crystal  space group  functional  remark  result
strontium magnesium fluoride  I41/a  vdW-DF2  doubtful  direction-averaged hole mass mh (harmonic mean) 3.916 mₑ
yttrium indium gallium nitride YIn2GaN4  Pm  MGGAC  doubtful  direction-averaged hole mass mh (harmonic mean) 1.994 mₑ
barium gold phosphide Ba2AuP  Fm-3m  TASK  -  direction-averaged hole mass mh (harmonic mean) 0.313 mₑ
magnesium lithium phosphide MgLi4P2  P42/mnm  r²SCAN+D3(BJ)  -  direction-averaged hole mass mh (harmonic mean) 0.438 mₑ
BaCa3BiTe2Br  Immm  PBEsol  -  direction-averaged hole mass mh (harmonic mean) 0.225 mₑ; shear modulus (VRH average) 19.32 GPa; Hill Young's modulus EH 48.29 GPa; frequency of the highest optical mode at Γ in the computed cell 174.5 cm⁻¹; energy relative to the composition-weighted average of Ba4BiTe2Br and Ca4BiTe2Br in their I4/mmm forms 39.41 meV atom⁻¹; νH 0.249
Pb4O2F2IBr  Cmm2  MS1  -  direction-averaged hole mass mh (harmonic mean) 1.427 mₑ; energy relative to the composition-weighted average of Pb2OFI and Pb2OFBr in their Cmme forms 3.041 meV atom⁻¹
Ca3GeO5  P-43m  r²SCAN  -  direction-averaged hole mass mh (harmonic mean) 2.145 mₑ
ordered InSe0.75S0.25  Pm  HSE06+D3(BJ)  -  direction-averaged hole mass mh (harmonic mean) 0.264 mₑ; shear modulus (VRH average) 17.59 GPa; Hill Young's modulus EH 44.87 GPa; frequency of the highest optical mode at Γ in the computed cell 291.1 cm⁻¹; energy relative to the composition-weighted average of InS and InSe in their R-3m forms 3.193 meV atom⁻¹; νH 0.275
sodium silver gold fluoride Na2AgAuF8  Fmmm  LDA  -  direction-averaged hole mass mh (harmonic mean) 2.477 mₑ; shear modulus (VRH average) 24.81 GPa; Hill Young's modulus EH 64.95 GPa; frequency of the highest optical mode at Γ in the computed cell 585.3 cm⁻¹; νH 0.309; longitudinal acoustic velocity (polycrystalline average) 4.003 km s⁻¹
YHfTaO6  P42nm  TM  -  direction-averaged hole mass mh (harmonic mean) 2.301 mₑ
ordered In0.5Al0.25Ga0.25P0.5Sb0.5  Pm  TM  doubtful: the gap is so narrow that the bands may be inverted  direction-averaged hole mass mh (harmonic mean) 0.122 mₑ
Na3HCl2  P-3m1  r²SCAN  doubtful  direction-averaged hole mass mh (harmonic mean) 2.285 mₑ
MgBi2O6  P-31m  MS-PBEl  doubtful  direction-averaged hole mass mh (harmonic mean) 4.494 mₑ
CaMgTl2Br3Cl3  P1  N12  -  direction-averaged hole mass mh (harmonic mean) 1.660 mₑ
Ba5Bi2OTe  P4/mmm  AK13  -  direction-averaged hole mass mh (harmonic mean) 0.376 mₑ
ordered Mg0.75Zn0.25Se  R-3m  TASK  -  direction-averaged hole mass mh (harmonic mean) 0.636 mₑ